DFT results

formula  functional  remark  valence offset (film less substrate) [eV]  conduction offset (film less substrate) [eV]
InAs(100)/ThOS(001) junction  r2SCAN+rVV10 with HSE06 band edges  -  1.75  0.20
BaTe(100)/tetragonal BaTiO3(100) junction  r2SCAN+rVV10 with HSE06 band edges  -  2.54  1.30
MgGeP2(100)/Si3Ge(110) [diamond structure (100)] junction, fit 3  r2SCAN+rVV10 with dielectric-dependent hybrid r2SCAN band edges  not checked against measurements  -0.73  0.74
AgAlSe2(103)/CuGaTe2(103) junction  r2SCAN+rVV10 with dielectric-dependent hybrid r2SCAN band edges  not checked against measurements  -1.51  0.14
CuAlTe2(110)/CdSnP2(110) junction, fit 3  HSE06  this method missed its lab check  0.36  1.26
I-42d CuInSe2(101) on P42/mnm TiO2(110)  r2SCAN+rVV10 with HSE06 band edges  -  2.51  -0.12
AlAs(100)/La4Ti3O12(10-14) junction  r2SCAN+rVV10 with HSE06 band edges  -  3.33  0.81
SiGe(110)/AlInP2(100) [zincblende (110)] junction  r2SCAN+rVV10  not checked against measurements  0.95  -0.17